First-principles data

When orthorhombic Ti4Sr4O11 (space group No. 38) is calculated with r2SCAN+DMFT at 600 K with no U on the anions, the weight of the conductivity under 0.5 eV by DMFT, as a share of the bands' is 58 %, the daylight transmittance of a 10 nm film by DMFT is 80 %, the solar absorptance of a metal's flat surface by DMFT is 83 %, the absorption coefficient at 633 nm by DMFT is 13.8 per μm, the reflectance at 633 nm by DMFT is 16 % and the paramagnet's gap in DMFT's optics is 0.0 eV.
When monoclinic VO (space group No. 12) is calculated with r2SCAN+DMFT at 600 K with no U on the anions, the weight of the conductivity under 0.5 eV by DMFT, as a share of the bands' is 55 %, the daylight transmittance of a metal's 10 nm film by DMFT is 44 %, the solar absorptance of a metal's flat surface by DMFT is 50 %, the absorption coefficient at 633 nm by DMFT is 50.4 per μm, the reflectance at 633 nm by DMFT is 48 % and the gap of the paramagnet in DMFT's optics is 0.0 eV.
When Ti2N2F (space group C2/m) is calculated with r2SCAN+DMFT at 600 K with no U on the anions, the weight of the conductivity under 0.5 eV by DMFT, as a share of the bands' is 95 %, the daylight transmittance of a 10 nm film by DMFT is 78 %, the solar absorptance of a metal's flat surface by DMFT is 64 %, the absorption coefficient at 633 nm by DMFT is 15.8 per μm, the reflectance at 633 nm by DMFT is 13 % and the paramagnet's gap in DMFT's optics is 0.0 eV.
We ran r2SCAN+DMFT at 600 K with no U on the anions on trigonal Ti2ScN3 (space group No. 164) and found that its weight of the conductivity under 0.5 eV by DMFT, as a share of the bands' is 98 %, its daylight transmittance of a 10 nm film by DMFT is 75 %, its solar absorptance of a metal's flat surface by DMFT is 38 %, its absorption coefficient at 633 nm by DMFT is 39.9 per μm, its reflectance at 633 nm by DMFT is 61 % and its paramagnet's gap in DMFT's optics is 0.0 eV.
When orthorhombic MoNbO4 (space group No. 60) is calculated with r2SCAN+DMFT at 600 K with no U on the anions (remark: as a metal, which may be false), the weight of the conductivity under 0.5 eV by DMFT, as a share of the bands' is 34 %, the daylight transmittance of a metal's 10 nm film by DMFT is 61 %, the solar absorptance of a metal's flat surface by DMFT is 66 %, the absorption coefficient at 633 nm by DMFT is 30.9 per μm, the reflectance at 633 nm by DMFT is 34 % and the gap of the paramagnet in DMFT's optics is 0.0 eV.
We ran r2SCAN+DMFT at 600 K with no U on the anions on tetragonal Ni2Nd3B2N3 (space group No. 139) (remark: 4f levels left out) and found that its weight of the conductivity under 0.5 eV by DMFT, as a share of the bands' is 101 %, its daylight transmittance of a metal's 10 nm film by DMFT is 55 %, its solar absorptance of a flat surface by DMFT is 51 %, its absorption coefficient at 5000 nm by DMFT is 39.0 per μm, its reflectance at 5000 nm by DMFT is 91 % and its paramagnet's gap in DMFT's optics is 0.0 eV.